monoclinic O2Zr [P21/c], germanium dopant on a zirconium site, charge +1, spin 1/2, about C1 symmetry, nucleus: Zr with 7 O at 2.03 to 2.22 Å, 2.21 Å from the atom with the most spin | r2SCAN on HSE06 geometries (remark: the isotropic part is numerically unsure by about 3 MHz; the isotropic part lacks core polarization; in a test radical the isotropic part was over 25% off the all-electron value) | isotropic ⁹¹Zr HFCC 8.73 MHz
ordered Hf0.5Zr0.5O2 [Pc], oxygen self-interstitial complexed with interstitial hydrogen, polar orthorhombic phase, Hf and Zr in alternate (001) planes, charge 0, spin 1/2, about C1 symmetry, nucleus: Zr with 8 O at 2.08 to 2.25 Å, 2.23 Å from the atom with the most spin | hybrid DFT (HSE06) (remark: this charge is never the stable one; the isotropic part is numerically unsure by about 3 MHz; the isotropic part lacks core polarization) | isotropic ⁹¹Zr HFCC 13.0 MHz